[LDA] polar orthorhombic (Pca21) HfO2 with Ba on 6.25% of the cation sites and compensating vacancies on 3.12% of the O sites, (111) film at +2% biaxial strain, one quasi-random Hf30Ba2O62 cell, single domain, axis 1 the long one and 3 along the polarization as counted from fluorite (remark: not checked against measurements): piezoelectric constant e31 = -0.95 C/m², piezoelectric constant e32 = -1.73 C/m², piezoelectric constant e15 = -0.06 C/m², piezoelectric constant e24 = 0.51 C/m²